According to HSE06-D3//r²SCAN+rVV10, hexane adsorbed on α-cristobalite SiO2(101) with 4.9 single silanols per nm² (intact molecule, surface coverage 0.61 nm^-2) (remark: the same calculation in r2SCAN+rVV10 missed its lab check) has an adsorbate binding energy E_b (more negative = stronger binding) of -0.53 eV.